Computed values

With ωB97X-D3(BJ), we obtain for the bimolecular gas-phase exchange ZrF₄ + SiCl₄ → ZrClF₃ + SiCl₃F a Zr–F interatomic distance for the bond that reacts in the first reactant of 1.90 Å, a Zr–F Mayer bond order in the first reactant (reacting bond) of 0.92, a Hirshfeld charge of Zr in the first reactant of 1.06 e, a separation between the Si and Cl atoms of the second reactant's reacting bond of 2.02 Å, a MBO of the reacting Si–Cl bond in reactant 2 of 1.25 and a q(Si) (Hirshfeld, second reactant) of 0.34 e. With ωB97X-D3(BJ), we obtain for the encounter complex for gas-phase conversion of ZrH₂F₂ and AlH₃ into ZrH₃F and AlH₂F by ligand exchange (spin singlet) a r(Zr–F) of the scissile bond of 1.90 Å, a Mayer bond order (MBO) of the Zr–F bond cleaved during the reaction of 0.95, a r(Al–H) of the scissile bond of 1.70 Å, a Mayer bond order (MBO) of the Al–H bond cleaved during the reaction of 0.56, a r(Zr–H) for the bond made in the reaction of 2.05 Å and a Zr-H Mayer bond order (bond formed by the reaction) of 0.39.